Simulation summary

We ran DFT (r2SCAN) on tetragonal InAl4As4Sb [I-4m2] (at p = 2 GPa) and found that its relative volume variation is -2.746 %.

We ran DFT (PBEsol) on tetragonal MgPb2ZnS4 [I-4] (at p = 2 GPa) (remark: doubtful: the cells may differ in a second way, such as a distortion that only some of them made, so their differences needn't come from the stated change) and found that its relative volume variation is -16.71 %.

We ran hybrid DFT (HSE06) on Y3AlTe6 [R-3] (at 1 GPa) and found that its relative volume variation is -2.750 %.